Computed values

Crystal; Case; Method; Remark; Lower limit of log10 of the uptake rate on Cu(111) over that on bare HfO2 (150 °C); Lower limit of log10 of the uptake rate on Cu(111) over that on bare HfO2 (250 °C); Lower limit of log10 of the uptake rate on Cu(111) over that on bare HfO2 (350 °C); Upper limit of log10 of the uptake rate on Cu(111) over that on bare HfO2 (150 °C); Upper limit of log10 of the uptake rate on Cu(111) over that on bare HfO2 (250 °C); Upper limit of log10 of the uptake rate on Cu(111) over that on bare HfO2 (350 °C)
bare Cu(111) versus bare amorphous HfO2; "initial uptake of HfCl4 after the inhibitor (dimethylamino)trimethylsilane (100 Pa; a layer with a one-molecule gap in each cell wherever it stays, which leaves bare HfO2 with none), precursor at 10 Pa"; transition-state theory on rev-vdW-DF2//r2SCAN+rVV10 (no better than guessing on published processes); "this method missed its lab check on sticking probabilities; first steps on ideal surfaces, not a film's selectivity; one patch of a glass that a learned potential made; the limits are for a further step that takes 1 s or no time; this approach missed its lab check on selectivity; uptake on bare HfO2 may be too high"; -8.8; -10.2; -11.1; 0.0; 0.0; -0.1